DFT results

[PBE] MgMnF4 (Cmmm), neutral vacancy on the fluorine sublattice (VF) (next to 1 Mg and 2 Mn), calculated in a cell of 24 atoms: mean outward shift of the defect site's first shell of neighbours = -0.093 Å, largest shift of a host atom = 0.169 Å
[PBE] InAlPAs (R3m), neutral vacancy on the aluminum sublattice (VAl), calculated in a cell of 28 atoms: mean outward shift of the defect site's first shell of neighbours = -0.108 Å, largest shift of a host atom = 0.606 Å
[PBE] HfSnGe2O8 (C222), neutral Ge vacancy, 36-atom cell: mean outward shift of the defect site's first shell of neighbours = 0.230 Å, largest shift of a host atom = 0.588 Å
[PBEsol] zinc(II) sulfide (ZnS) (Cm), neutral vacancy on the sulfur sublattice (VS) (site 5 of 5), calculated in a cell of 30 atoms: mean outward shift of the defect site's first shell of neighbours = -0.262 Å, largest shift of a host atom = 0.520 Å